DFT results

With G0W0 with spin-orbit coupling, we obtain for BeGaAsTe (P2221) a computed bandgap energy of 2.33 eV.

Calculations on Ca5La6PdGa18O6S36 (P1) with hybrid DFT (HSE06) yield a net magnetization of 0.00 μB/atom.

Calculations on W7Se2S28 (P1) with HSE06+D3 yield a net magnetization of 0.00 μB/atom.

With hybrid DFT (HSE06), we obtain for tin tantalum oxide (SnTa2O6) (C2/c) a computed bandgap energy of 3.06 eV.

Calculations on scandium indium sulfide (ScInS2) (R-3m) with hybrid DFT (HSE06) yield a computed bandgap energy of 0.83 eV.

Calculations on the Tb-Pd-Ga compound Tb3Pd3Ga8 (Immm) with DFT (r2SCAN) (remark: 4f moments left out) yield a net magnetization of 0.00 μB/atom.

Calculations on rhenium telluride (ReTe3) (I4mm) with r2SCAN+rVV10 yield a bulk modulus B0 of 22 GPa.

Calculations on the (211) facet of zirconium titanium carbide (ZrTiC) (F-43m) with DFT (r2SCAN) yield a surface energy of 2.35 J/m2.